Relaxed structures from a DFT study of interstitial O near the interface of amorphous Al2O3 on monolayer MoS2

They can include metastable forms and reference structures, such as a clean host or a free molecule. Learned potentials proposed many of the starting structures, and made any amorphous part.

A periodic cell (Al120H16Mo32O189S64, charge +2), relaxed in HSE06+D3(BJ):
421
Lattice="12.6898 10.9897 0 -12.6898 10.9897 0 0 0 19.6064" pbc="T T T"
S -4.155 4.319 1.594
S -0.974 4.328 1.585
S 2.189 4.324 1.609
S -5.746 7.058 1.602
S -2.578 7.08 1.593
S 0.612 7.08 1.587
S 3.79 7.063 1.597
S 6.954 7.062 1.619
S -10.498 9.808 1.603
S -7.327 9.811 1.596
S -4.16 9.809 1.604
S -1.002 9.813 1.633
S 2.205 9.809 1.619
S 5.372 9.81 1.61
S 8.537 9.812 1.613
S -2.574 12.54 1.618
S -8.914 12.566 1.592
S -5.745 12.562 1.608
S 3.779 12.557 1.623
S 6.953 12.56 1.606
S 10.122 12.562 1.602
S -7.332 15.309 1.602
S -4.174 15.312 1.609
S 2.196 15.307 1.642
S 5.363 15.299 1.61
S 3.78 18.04 1.604
S -2.577 18.064 1.626
S 0.603 18.055 1.614
S -1.01 20.796 1.625
S 0.584 1.586 1.652
S 0.595 12.562 1.689
S -0.974 15.308 1.679
Mo -2.56 3.417 3.131
Mo 3.771 3.403 3.141
Mo -4.153 6.147 3.133
Mo 5.359 6.142 3.149
Mo -0.979 6.163 3.116
Mo 2.195 6.159 3.13
Mo -8.904 8.886 3.132
Mo -5.744 8.895 3.137
Mo 0.602 8.895 3.144
Mo 3.789 8.885 3.145
Mo -7.337 11.643 3.137
Mo -4.168 11.631 3.149
Mo 5.372 11.64 3.149
Mo 8.537 11.647 3.144
Mo -10.496 11.652 3.132
Mo 6.957 14.393 3.145
Mo 5.363 17.129 3.147
Mo 0.595 19.887 3.142
Mo 0.602 3.428 3.154
Mo -2.58 8.897 3.155
Mo 6.955 8.9 3.152
Mo 10.11 8.902 3.17
Mo -0.992 11.633 3.177
Mo 2.2 11.63 3.168
Mo 11.699 11.642 3.151
Mo -5.755 14.395 3.151
Mo -2.616 14.371 3.154
Mo 0.638 14.38 3.209
Mo 3.789 14.391 3.165
Mo -4.156 17.134 3.16
Mo 2.194 17.149 3.158
Mo -0.985 17.184 3.177
S -10.495 9.804 4.64
S -1.017 15.307 4.599
S 0.603 1.582 4.677
S -4.141 4.321 4.679
S 2.192 4.341 4.678
S -0.983 4.358 4.654
S -5.737 7.063 4.673
S -2.564 7.059 4.669
S 0.604 7.063 4.671
S 3.774 7.058 4.684
S 6.942 7.066 4.688
S -7.33 9.811 4.674
S -4.171 9.802 4.692
S -0.985 9.793 4.698
S 2.199 9.779 4.677
S 5.368 9.809 4.688
S 8.529 9.827 4.7
S -2.592 12.544 4.69
S 0.613 12.531 4.723
S 3.797 12.541 4.685
S -8.919 12.558 4.669
S -5.76 12.554 4.685
S 6.959 12.564 4.686
S 10.128 12.58 4.668
S -7.344 15.302 4.688
S -4.182 15.301 4.701
S 2.226 15.333 4.707
S 5.381 15.303 4.691
S -2.583 18.072 4.706
S 0.62 18.082 4.7
S 3.788 18.059 4.687
S -0.979 20.811 4.694
O -1.139 15.237 6.103
H -10.784 10.763 6.571
H -4.407 7.117 6.767
H -4.4 18.115 6.798
H 2.982 11.15 6.978
H 8.76 12.612 6.97
H -3.617 12.874 6.972
O -1.37 3.511 7.281
H 3.421 13.341 7.348
H -9.545 13.357 7.326
O 2.435 13.628 7.288
O 2.188 2.696 7.365
O -10.517 11.001 7.465
O 2.235 10.966 7.55
O -1.099 6.534 7.719
O -4.194 7.001 7.699
O -2.215 9.158 7.741
O 4.865 13.165 7.694
O -0.951 17.546 7.69
O -4.163 17.919 7.711
O -2.137 20.084 7.673
O -0.453 0.675 7.803
O 9.282 12.557 7.768
O -3.207 12.901 7.837
O -8.004 13.142 7.75
Al -0.5 15.786 7.785
O 1.197 16.428 7.804
O 0.591 8.903 7.882
O -0.441 11.647 7.89
O 6.776 15.675 7.895
O 4.029 15.963 7.885
O 0.718 19.925 7.859
Al -1.649 2.007 8.019
O 3.87 4.915 8.027
O 1.023 5.364 8.042
O -6.046 15.621 7.967
Al 1.23 12.493 8.108
O 0.097 14.015 8.1
Al 2.415 15.214 8.105
Al 1.21 1.407 8.241
Al -0.72 4.816 8.17
Al -2.494 7.541 8.203
Al 0.76 18.165 8.244
Al -2.415 18.47 8.168
Al -0.731 20.89 8.216
Al 0.622 7.13 8.287
O 2.665 7.649 8.284
Al -0.804 9.936 8.292
O -8.128 10.041 8.319
O 4.796 10.058 8.297
Al -1.443 13.136 8.258
Al 5.392 14.747 8.279
O 2.742 18.668 8.265
Al 2.257 4.177 8.372
Al 2.24 9.375 8.426
Al -10.237 9.461 8.424
Al -7.439 14.692 8.37
O 5.616 7.213 8.542
O -7.042 7.274 8.497
Al -5.56 6.19 8.587
Al -7.518 11.724 8.641
Al 5.25 11.729 8.648
Al -5.571 17.121 8.593
Al 3.947 6.532 8.731
Al 4.009 17.549 8.673
O -1.972 15.271 8.757
O -5.854 12.227 9.088
O 0.403 2.792 9.229
O 6.853 12.148 9.222
Al 5.536 8.827 9.291
Al -7.176 8.875 9.256
Al -4.128 12.541 9.393
Al 8.616 12.486 9.46
O -10.446 12.18 9.671
O -2.091 1.963 9.76
O 1.902 12.39 9.761
O 2.678 14.964 9.794
O -1.172 4.746 9.885
O -2.652 7.15 9.888
O -1.917 12.926 9.926
O -1.082 15.574 9.902
O -2.563 18.133 9.871
O 0.13 7.327 9.999
O 0.242 18.256 9.968
O -0.684 20.946 10.014
O 2.658 3.873 10.056
O -0.719 9.998 10.096
O -3.412 11.082 10.127
O 5.388 14.634 10.099
O -5.846 9.489 10.159
O -10.578 9.741 10.178
O 2.045 9.767 10.167
O 9.284 11.01 10.192
O -7.427 14.483 10.167
O -5.212 6.259 10.324
O 6.847 9.323 10.317
O 4.605 11.911 10.319
O -5.113 17.214 10.304
O -7.864 11.64 10.44
O 3.774 17.259 10.44
O 3.675 6.227 10.478
Al 1.643 2.577 10.592
Al -0.947 3.082 10.659
Al -1.233 6.322 10.734
O 7.996 13.636 10.667
O -4.652 13.657 10.668
Al -1.169 17.374 10.748
O 4.573 8.612 10.773
O -8.076 8.722 10.755
Al 3.008 11.207 10.816
Al 11.036 11.252 10.777
Al -6.483 13.003 10.837
Al 6.165 13.05 10.79
Al 0.555 19.835 10.843
Al 0.473 8.846 10.915
Al -9.598 11.216 10.882
Al -1.707 11.262 10.858
Al 2.111 13.738 10.888
Al 4.068 15.54 10.924
Al -0.956 13.944 11.009
Al 3.995 4.536 11.075
Al 8.185 10.091 11.14
Al -4.525 10.153 11.069
Al -3.829 7.123 11.289
Al -3.765 18.127 11.291
O -0.282 1.248 11.359
Al 3.451 18.678 11.539
Al 3.366 7.61 11.582
Al -7.099 10.082 11.64
O -0.435 12.257 11.641
O 0.637 14.378 11.64
O 0.514 3.357 11.789
Al -5.976 5.697 11.807
O -3.61 8.824 11.755
O 9.17 8.812 11.829
Al 5.622 9.821 11.778
Al -5.87 16.635 11.775
O -5.668 11.295 11.92
O -2.17 3.482 12.031
O 6.962 11.106 12.033
O 1.786 19.011 12.015
O -2.534 6.213 12.099
O 1.695 7.988 12.079
O -10.17 12.724 12.08
Al -3.881 14.166 12.134
Al 8.779 14.172 12.107
O 3.131 14.646 12.128
O -2.486 17.184 12.06
O -0.196 5.756 12.243
O 2.402 12.345 12.171
O -2.143 14.515 12.194
O -0.177 16.666 12.229
O 5.289 5.035 12.274
O -0.703 8.474 12.343
O 3.933 10.369 12.29
O -0.631 19.343 12.254
O -8.814 10.441 12.353
O 5.136 16.143 12.38
O -2.265 10.779 12.55
O 10.565 10.79 12.494
O 2.837 4.433 12.584
O -6.858 13.346 12.593
O 5.834 13.315 12.562
O 7.564 15.345 12.638
O -5.01 6.833 12.74
O 7.728 6.82 12.73
O -5.02 15.354 12.715
Al 0.638 1.666 12.826
Al -2.276 9.06 12.968
Al 0.7 12.45 12.957
Al 0.612 18.11 12.996
Al -2.105 20.063 13.017
Al 0.946 4.508 13.069
Al -1.803 4.917 13.06
Al 0.397 7.215 13.124
O -6.452 9.176 13.073
Al 0.958 15.392 13.075
Al -1.759 16.006 13.135
O 6.155 8.933 13.219
O -3.9 12.831 13.239
O 8.745 12.795 13.179
O 4.095 18.354 13.185
O 3.935 7.165 13.257
O 1.991 16.736 13.532
Al 3.12 2.778 13.569
O -11.372 11.094 13.635
Al 10.267 12.061 13.643
Al 7.01 12.223 13.569
Al -5.653 12.305 13.588
Al 3.241 13.649 13.592
Al 3.062 10.829 13.705
Al -2.412 12.041 13.74
Al 6.028 14.79 13.703
Al -6.676 14.859 13.675
Al -9.628 10.921 13.775
O 1.297 10.951 13.831
Al 3.79 16.699 13.822
Al 3.33 5.633 13.966
O 1.463 13.851 14.025
O -0.754 1.586 14.055
O 1.402 2.922 14.094
Al -4.636 5.734 14.069
O 1.51 5.939 14.092
Al -7.759 8.614 14.062
Al -4.651 16.753 14.108
O -3.151 4.729 14.242
Al 4.811 8.379 14.183
O -0.73 12.546 14.193
O -0.568 4.393 14.284
O -0.469 15.41 14.346
O -3.082 15.887 14.332
O 4.26 3.94 14.447
O -3.286 8.658 14.44
O 4.243 14.927 14.424
O 9.521 8.53 14.461
O 3.74 12.227 14.562
O -9.038 12.358 14.592
O -0.237 18.087 14.592
O -0.643 7.208 14.664
Al 7.366 9.133 14.745
Al -5.189 9.223 14.701
O 6.49 16.253 14.749
O 3.54 9.5 14.828
O 6.884 10.893 14.775
O -5.75 10.97 14.763
O 6.789 13.578 14.788
O -5.883 13.66 14.797
O -6.216 16.288 14.792
O -0.992 20.73 14.794
O -9.04 9.636 14.853
O -1.046 9.813 15.04
Al -12.479 10.992 14.989
Al 0.205 10.982 15.194
O 9.751 11.426 15.154
O -2.961 11.477 15.259
Al -0.165 2.865 15.352
O -6.661 8.344 15.392
Al -0.183 13.838 15.436
O 5.918 8.276 15.525
Al -0.033 5.678 15.646
O 3.763 17.039 15.597
O -4.273 6.539 15.675
O 3.581 5.926 15.761
Al -2.647 7.166 15.761
Al -0.074 16.664 15.805
O -4.369 17.587 15.757
Al -2.766 18.219 15.838
Al 10.05 9.823 15.934
Al -0.119 19.374 15.866
Al -2.876 4.359 15.985
Al -0.225 8.405 16.015
Al -2.878 15.395 16.041
Al -2.679 9.853 16.054
O 1.148 20.627 16.053
O 0.459 1.303 16.192
O -1.955 2.844 16.191
Al 4.333 4.381 16.217
O -1.774 5.689 16.339
O 8.247 9.599 16.338
O 1.081 9.659 16.283
O 0.515 12.346 16.309
Al 4.08 12.391 16.311
Al -8.67 12.475 16.339
O -1.955 13.886 16.254
Al 4.231 15.432 16.322
Al 2.828 9.545 16.438
Al -9.824 9.6 16.42
O -4.47 9.673 16.398
O -1.793 16.765 16.381
O 0.6 4.148 16.45
Al -5.695 5.494 16.532
O 0.593 15.126 16.535
O 0.894 7.022 16.611
Al 7.055 11.007 16.607
Al -5.663 11.055 16.601
Al 9.812 12.394 16.621
Al 6.938 13.739 16.551
Al -5.754 13.774 16.56
O 3.272 13.915 16.648
Al -5.71 16.523 16.591
O -4.45 4.125 16.734
Al -2.909 12.447 16.707
O 0.987 17.942 16.664
O -1.749 19.363 16.689
O 3.279 3.047 16.762
O -1.88 8.358 16.795
O -7.02 12.335 16.821
O -4.44 15.16 16.773
O 5.709 12.287 16.855
Al 2.722 17.66 16.901
O -6.874 15.104 17.021
O 5.794 15.079 16.962
Al 2.575 6.647 17.071
Al -7.127 8.129 17.072
O -9.73 11.239 17.145
O 3.017 11.182 17.146
O 8.125 12.428 17.085
O -4.603 12.482 17.14
Al 5.493 8.101 17.215
O -9.06 8.21 17.213
O 3.578 8.176 17.282
O 10.558 10.99 17.397
O -2.163 11.07 17.526
Al 1.978 14.734 17.519
Al 1.903 3.851 17.574
O -6.443 6.678 17.572
O -6.761 9.82 17.633
Al -11.377 11.811 17.627
O 6.225 6.665 17.691
O 5.972 9.791 17.702
Al 1.401 11.772 17.699
O 2.959 16.145 17.762
H 11.31 10.845 17.993
O 2.587 5.308 18.145
H -1.413 10.967 18.127
H -7.291 10.243 18.31
H 5.473 10.265 18.37
O 1.463 2.39 18.515
O -12.357 10.813 18.619
O 1.602 13.358 18.583
O 0.416 10.884 18.793
H 0.521 9.946 18.932
H 0.62 21.049 19.126
H 1.022 2.373 19.377
H 1.145 13.362 19.438

A periodic cell (Al120H16Mo32O189S64, charge +1, net moment 1 μB), relaxed in HSE06+D3(BJ):
421
Lattice="12.6898 10.9897 0 -12.6898 10.9897 0 0 0 19.6064" pbc="T T T"
S 0.379 7.265 1.549
S -7.548 10.012 1.547
S -5.974 12.765 1.546
S -4.393 15.51 1.544
S -1.211 15.511 1.538
S 5.136 15.504 1.546
S 3.559 18.247 1.539
S -2.814 18.269 1.546
S 0.375 18.261 1.528
S 0.348 1.792 1.619
S -4.383 4.518 1.552
S -1.205 4.521 1.56
S 1.95 4.517 1.585
S 5.126 4.519 1.556
S -5.969 7.262 1.553
S -2.803 7.272 1.554
S 3.554 7.257 1.56
S 6.712 7.266 1.561
S -10.713 10.012 1.565
S -4.385 10.009 1.551
S -1.237 10.009 1.568
S 1.979 10.002 1.577
S 5.139 10.007 1.561
S 8.3 10.014 1.56
S 11.444 10.02 1.568
S -9.138 12.77 1.554
S -2.801 12.759 1.551
S 0.352 12.77 1.607
S 3.556 12.76 1.551
S 6.72 12.761 1.553
S 9.889 12.763 1.566
S 1.955 15.507 1.556
Mo -2.798 3.614 3.098
Mo 0.367 3.622 3.133
Mo 3.547 3.602 3.104
Mo -4.386 6.347 3.089
Mo 5.132 6.342 3.103
Mo -1.211 6.356 3.086
Mo 1.963 6.354 3.099
Mo -9.127 9.083 3.081
Mo -5.968 9.097 3.091
Mo -2.807 9.1 3.103
Mo 0.36 9.093 3.09
Mo 3.562 9.083 3.101
Mo 6.722 9.097 3.102
Mo 9.881 9.101 3.104
Mo -7.556 11.845 3.086
Mo -4.392 11.843 3.083
Mo -1.224 11.838 3.102
Mo 5.134 11.845 3.093
Mo 8.298 11.845 3.096
Mo 11.465 11.84 3.115
Mo -10.723 11.855 3.092
Mo 1.967 11.853 3.091
Mo -5.973 14.593 3.091
Mo -2.8 14.604 3.081
Mo 0.367 14.611 3.106
Mo 3.55 14.592 3.088
Mo 6.718 14.593 3.092
Mo -4.387 17.337 3.086
Mo -1.213 17.349 3.064
Mo 1.962 17.347 3.075
Mo 5.133 17.332 3.088
Mo 0.357 20.083 3.075
S 0.375 1.77 4.648
S -4.388 4.519 4.634
S 5.136 4.51 4.64
S -1.225 4.551 4.634
S -5.973 7.263 4.628
S -2.798 7.265 4.627
S 0.372 7.269 4.631
S 3.55 7.258 4.644
S 6.724 7.26 4.637
S -10.736 9.993 4.577
S -7.556 10.012 4.625
S -4.392 10.018 4.636
S -1.216 10.01 4.639
S 1.954 10.004 4.598
S 5.137 10.016 4.639
S 8.302 10.017 4.645
S 11.478 10.003 4.638
S -9.134 12.752 4.623
S -5.973 12.759 4.627
S -2.808 12.772 4.612
S 0.373 12.768 4.633
S 3.553 12.762 4.621
S 6.715 12.764 4.634
S 9.879 12.771 4.632
S -4.383 15.506 4.627
S -1.222 15.545 4.605
S 1.965 15.525 4.625
S 5.132 15.504 4.629
S -2.794 18.25 4.62
S 3.547 18.248 4.623
S 0.372 18.256 4.609
S 1.969 4.533 4.652
H -10.674 10.622 6.57
H 2 10.677 6.637
H -4.289 6.948 6.794
H -4.285 18.016 6.849
H -3.777 12.607 6.948
H 9.136 12.93 7.09
O -1.199 14.399 7.244
O -1.271 3.493 7.339
H -9.439 13.305 7.328
O 2.283 2.616 7.367
H 3.209 13.284 7.371
O 2.25 13.619 7.411
O -10.376 10.876 7.453
O 2.271 10.92 7.531
O -0.999 6.561 7.71
O -4.118 6.881 7.74
O -2.091 9.13 7.718
O -2.073 20.064 7.691
O -0.298 0.609 7.837
O -0.344 11.613 7.834
O -3.301 12.536 7.774
O -7.927 13.025 7.775
O 4.738 13.05 7.816
O -1.005 17.497 7.757
O -4.122 17.886 7.79
O 0.788 8.875 7.889
O 9.525 12.602 7.902
O 0.798 19.848 7.869
O -6.023 15.561 8.042
O 6.717 15.55 8.018
Al -0.609 15.797 8
O 3.889 4.781 8.115
Al -0.65 4.869 8.129
O 1.107 5.323 8.072
Al -1.54 12.935 8.054
O 3.961 15.824 8.055
O 1.112 16.299 8.069
Al 1.38 1.287 8.223
Al -1.36 2.022 8.211
Al -2.411 7.531 8.222
Al -0.643 20.836 8.219
Al 0.801 7.12 8.316
O 2.761 7.566 8.349
Al -0.643 9.856 8.258
Al 1.297 12.322 8.294
Al 0.802 18.108 8.327
Al -2.403 18.495 8.273
O 2.774 18.54 8.323
Al -10.113 9.357 8.449
O -8.084 9.892 8.402
Al -7.402 14.587 8.413
Al 5.332 14.603 8.413
Al 2.35 15.106 8.393
Al 2.246 4.046 8.467
Al 2.53 9.368 8.499
O 4.58 9.9 8.451
Al -5.507 6.07 8.637
O -7.004 7.147 8.588
O 5.647 7.138 8.604
Al -5.537 17.067 8.644
Al -7.475 11.601 8.686
Al 5.197 11.606 8.699
Al 3.994 6.404 8.781
Al 4.041 17.429 8.777
O -5.811 12.054 9.127
O 6.867 12.052 9.124
O 0.497 2.714 9.2
O 0.47 13.727 9.323
Al -7.113 8.744 9.358
Al 5.545 8.727 9.389
Al -4.072 12.37 9.411
Al 8.591 12.357 9.415
O -2.592 15.65 9.553
O -10.297 12.081 9.661
O 2.31 12.112 9.728
O -1.99 12.849 9.79
O -1.276 15.569 9.766
O -1.091 4.805 9.86
O -2.555 7.187 9.921
O -1.785 1.893 9.966
O 0.259 7.289 10.014
O -2.513 18.26 10.006
O 0.3 18.297 10.027
O -0.614 20.867 10.011
O -0.602 9.926 10.054
O 2.745 14.821 10.076
O 2.637 3.735 10.154
O -10.46 9.648 10.209
O -3.351 10.93 10.169
O 9.393 10.988 10.191
O -7.409 14.354 10.199
O 5.341 14.426 10.217
O -5.069 6.166 10.349
O -5.771 9.325 10.264
O 6.902 9.338 10.283
O 2.175 9.663 10.261
O -5.067 17.199 10.349
O 3.741 6.127 10.531
O -7.786 11.519 10.494
O 4.866 11.584 10.49
O 3.771 17.166 10.531
Al 1.624 2.355 10.642
Al 1.767 13.521 10.645
Al -0.901 3.262 10.695
O -4.638 13.517 10.654
O 8.057 13.523 10.651
Al -1.131 6.372 10.768
Al -1.625 11.169 10.806
Al 11.261 11.246 10.821
Al -0.828 13.831 10.769
O 4.663 8.549 10.902
O -8.018 8.591 10.854
Al 0.613 8.805 10.925
Al -9.51 11.142 10.944
Al 3.156 11.141 10.947
Al -6.437 12.893 10.853
Al 6.241 12.907 10.874
Al 0.686 19.874 10.867
Al 4.016 4.41 11.107
Al -4.45 10.038 11.149
Al 8.258 10.082 11.127
Al 4.082 15.461 11.117
Al -1.105 17.81 11.069
Al -3.722 7.102 11.344
O 0.206 0.871 11.39
O -0.248 12.16 11.447
Al -3.763 18.126 11.39
Al 3.454 7.512 11.639
Al 3.465 18.583 11.618
Al -7.034 9.942 11.74
O 0.508 3.206 11.835
Al -5.823 5.586 11.826
Al 5.656 9.922 11.763
O 0.607 14.28 11.828
Al -5.838 16.574 11.8
O -3.495 8.776 11.881
O 9.178 8.824 11.928
O -2.115 3.509 12.04
O -5.604 11.14 12.011
O 7.065 11.151 12.008
O -2.059 14.438 12.024
O -2.413 6.198 12.119
O 1.796 7.896 12.132
O -10.049 12.638 12.135
O 2.58 12.637 12.124
Al -3.801 14.093 12.058
Al 8.861 14.086 12.081
O 1.798 18.986 12.135
O -0.09 5.664 12.243
O -0.081 16.701 12.233
O -2.443 17.214 12.182
O -0.667 19.274 12.227
O 5.34 4.927 12.291
O -0.599 8.389 12.324
O -8.751 10.338 12.411
O 3.943 10.358 12.401
O 5.328 15.981 12.367
O -2.107 10.756 12.524
O 10.696 10.796 12.504
O 2.895 4.344 12.631
O -6.781 13.242 12.615
O 5.887 13.261 12.634
O 2.956 15.287 12.599
O -4.944 15.283 12.664
O 7.718 15.265 12.686
O -4.91 6.759 12.77
O 7.741 6.763 12.776
Al 0.785 1.519 12.906
Al 0.741 12.57 12.886
Al 1.026 4.4 13.091
Al -1.72 4.909 13.105
Al 0.498 7.126 13.127
Al -2.1 9.058 13.079
Al 1.082 15.42 13.106
Al -1.692 15.87 13.061
Al -2.077 20.094 13.105
O -6.449 9.009 13.172
O 6.225 8.993 13.193
O -3.835 12.778 13.2
O 8.849 12.754 13.202
Al 0.611 18.107 13.155
O 4.04 7.089 13.312
O 4.059 18.145 13.258
Al -5.57 12.214 13.608
Al 7.104 12.213 13.618
Al -9.466 13.671 13.609
Al 3.237 13.673 13.636
O 1.383 11.006 13.688
Al -2.351 12.009 13.703
Al 10.351 12.017 13.697
Al -6.585 14.763 13.678
Al 6.099 14.771 13.743
Al 3.125 10.784 13.832
O -11.248 11.001 13.776
Al -9.514 10.811 13.86
Al 3.572 16.538 13.928
Al 3.413 5.552 14.002
O -0.663 1.525 14.07
O 1.496 2.829 14.127
Al -4.546 5.689 14.125
O 1.589 5.847 14.124
O -0.676 12.526 14.094
O 1.501 13.832 14.138
Al -4.546 16.639 14.094
O 1.708 16.85 14.053
Al -7.742 8.387 14.153
Al 4.924 8.359 14.159
O -0.482 4.321 14.303
O -3.031 4.752 14.311
O -0.445 15.345 14.299
O -3.014 15.71 14.281
O 4.357 3.849 14.472
O -3.21 8.591 14.495
O 9.509 8.571 14.506
O 4.343 14.843 14.533
O -0.56 7.12 14.648
O 3.748 12.223 14.618
O -8.927 12.264 14.65
O -0.435 18.127 14.639
Al -5.169 9.126 14.748
Al 7.485 9.112 14.746
O -5.7 10.882 14.792
O 6.982 10.871 14.793
O -5.789 13.572 14.81
O 6.902 13.559 14.828
O -6.108 16.187 14.792
O 6.598 16.201 14.807
O -0.949 20.686 14.806
O -8.999 9.483 14.916
O 3.653 9.453 14.881
O -0.976 9.722 14.864
Al 0.265 10.928 15.046
Al -12.415 10.916 15.067
O -2.885 11.404 15.215
O 9.815 11.381 15.198
Al -0.086 2.805 15.376
Al -0.083 13.794 15.381
O -6.621 8.23 15.48
O 6.037 8.217 15.491
Al 0.069 5.617 15.658
O -4.197 6.506 15.746
Al 0.054 16.609 15.679
O 3.802 16.949 15.681
O -4.214 17.485 15.712
O 3.666 5.827 15.797
Al -2.561 7.111 15.787
Al -2.605 18.128 15.784
Al -2.781 4.327 16.042
Al -0.128 8.347 15.957
Al -2.634 9.781 16.022
Al 10.052 9.776 16.022
Al -2.765 15.314 16.011
Al -0.1 19.323 15.964
O 1.168 9.6 16.109
O 1.169 20.575 16.146
O 0.506 1.254 16.238
O -1.881 2.795 16.215
Al 4.449 4.298 16.233
O 0.543 12.248 16.226
O -1.858 13.797 16.229
O -1.678 16.672 16.35
O -1.666 5.65 16.391
O -4.412 9.601 16.423
O 8.272 9.58 16.41
Al -8.581 12.401 16.397
Al 4.12 12.356 16.359
Al 4.322 15.366 16.398
O 0.693 4.086 16.467
Al -9.789 9.518 16.486
Al 2.888 9.477 16.464
O 0.671 15.083 16.494
Al -5.605 5.456 16.59
O 0.99 6.978 16.599
Al -5.59 10.984 16.631
Al 7.097 10.973 16.634
Al -5.641 13.705 16.572
Al 7.019 13.706 16.589
Al -5.582 16.449 16.577
O 1.024 17.92 16.632
Al -2.811 12.368 16.677
Al 9.867 12.359 16.663
O -1.737 19.324 16.741
O 3.381 2.984 16.806
O -4.354 4.085 16.791
O -1.756 8.335 16.758
O 3.342 13.878 16.756
O -4.327 15.082 16.768
O 5.76 12.248 16.869
O -6.928 12.27 16.868
O -6.758 15.036 17.038
O 5.887 15.035 17.036
Al 2.741 17.595 16.958
Al 2.658 6.58 17.087
O -4.502 12.402 17.136
O 8.181 12.389 17.128
Al 5.59 8.038 17.179
Al -7.082 8.054 17.163
O 3.041 11.125 17.166
O -9.672 11.173 17.183
O -9.023 8.135 17.291
O 3.658 8.106 17.285
O -2.085 10.969 17.469
O 10.597 10.954 17.453
Al 2.001 14.706 17.548
Al 1.995 3.799 17.596
O 6.342 6.609 17.649
Al 1.404 11.73 17.645
O -6.369 6.613 17.657
O 5.991 9.736 17.692
O -6.701 9.752 17.685
Al -11.315 11.768 17.665
O 2.959 16.113 17.864
H -1.313 10.822 18.041
H 11.366 10.818 18.035
O 2.643 5.263 18.186
H -7.189 10.174 18.395
H 5.48 10.175 18.376
O 1.549 2.346 18.547
O 1.555 13.303 18.549
O -12.347 10.796 18.63
O 0.37 10.774 18.622
H 0.651 10.087 19.221
H 0.633 21.115 19.244
H 0.993 13.306 19.343
H 1.008 2.36 19.353
